* BiCuSeCl2 (Pnma): r2SCAN+rVV10 magnetic moment 0.00 μB/atom
* LuPtGa (P-62m): r²SCAN magnetic moment 0.00 μB/atom
* Gd8C8Br3 (C2/m): the learned potential PET-OMATPES, at its own relaxed structure and not DFT's volume in a learned potential, at its own relaxed structure 20.42 Å³ per atom, formation energy in a learned potential, at its own relaxed structures -0.775 eV per atom, energy above rivals in a learned potential, at its own relaxed structures 57 meV per atom
* FeOCl (Imm2): r2SCAN+U density 3.06 g/cm³, energy above competing phases 131 meV/atom [measured: FeOCl (Pmmn): density = 3.606 g/cm³ (single crystal, X-ray density)]
* GaNi9 (P4/m, tetragonal): GGA-PBE volume 11.1 Å³/atom
* MgNa2SiO4 (Pc, monoclinic): r²SCAN electronic permittivity by r2SCAN 2.41
* FeKO3 (Fd-3m, cubic), double counting: following, kelvin: 600: PBEsol+DMFT at 600 K, paramagnetic paramagnet's gap by DMFT 0.9 eV, paramagnet's largest lasting local moment along one axis by DMFT 2.9 μB, largest instantaneous local moment along one axis by DMFT 3.14 μB
* CsCl-type cesium iodide (Pm-3m, cubic): r²SCAN density 4.40 g/cm³, cohesive energy 2.75 eV/atom [measured: density = 4.51 g/cm³ (298 K, unactivated), cohesive energy = 2.67 eV per atom (bcc)]